Computed values

We ran r2SCAN+rVV10 on a MgH2F4(100) slab (P21/c, monoclinic) and found that its ionization energy is 10.38 eV.

We ran DFT-PBE on ordered Mg0.5Cd0.5Ag (Fm-3m, cubic) and found that its energy of formation is -0.18 eV/atom.

When Ca2RuH6 (Fm-3m, cubic) is calculated with r2SCAN+rVV10, the density is 3.40 g/cm³, the energy above competing phases is -257 meV/atom and the cohesive energy is 3.52 eV/atom. Experiment gives Ca2RuH6 (Fm-3m) a density of 3.32 g/cm³ (fluorite-type metal lattice).

We ran r2SCAN+rVV10 on a Cs2Ru3Ir3P5(001) slab (I-4m2, tetragonal) and found that its surface energy is 0.53 J/m2.